Simulation summary

compound; case; theory; remark; +2/+1 CTL relative to the SnO VBM [eV]; +2/0 CTL relative to the SnO VBM [eV]
near-interface oxygen vacancy in the a-Al₂O₃/SnO(001) stack; 1.5 Å into the amorphous Al2O3 from interface 2, at a site bonded to 3 Al; TASK; "one site in one model; one charge is only metastable; a lower structure may be missing; the same calculation in HSE06 missed its lab check"; -0.69; -0.64